r2SCAN with semicore states predicts that an O atom (bonded to 3 In and 1 Ga at 1.99 to 2.18 Å) in amorphous multicomponent oxide with In, Ga and Zn cations in a mole ratio of 2:3:1 (non-defective cell, melt-quench realization 5) (remark: such values missed their lab check; a learned potential made the glass) has a C_Q(¹⁷O) of 0.88 MHz. LAK on r2SCAN geometries gives an O atom (bonded to 1 In, 2 Ga and 1 Zn at 1.93 to 2.38 Å) in amorphous multicomponent oxide with In, Ga and Zn cations in a mole ratio of 3:2:1 (non-defective cell, melt-quench realization 4) (remark: such values missed their lab check; a learned potential made the glass) a C_Q(¹⁷O) of -1.12 MHz. r2SCAN with semicore states predicts that an O atom (bonded to 2 Ga and 1 Zn at 1.86 to 1.93 Å) in amorphous Ga-Zn oxide (Ga:Zn = 5:1) (defect-free, quenched sample 7) (remark: such values missed their lab check; a learned potential made the glass) has a C_Q(¹⁷O) of 5.49 MHz. r2SCAN predicts that an O atom (neighbours Ga at 1.78 Å (which has 4 O), Ga at 1.79 Å (4 O); 3.26 Å from the defect) at an O vacancy (charge 0; the missing O was bonded to 1 In and 2 Ga; nearest metals Ga at 1.4 Å, In at 2.0 Å, Ga at 2.7 Å, Ga at 2.9 Å and Ga at 3.3 Å) in amorphous InGaO_x (In/Ga = 1/5) (remark: such values missed their lab check; a learned potential made the glass) has a C_Q(¹⁷O) of 5.28 MHz and a η_Q of 0.68.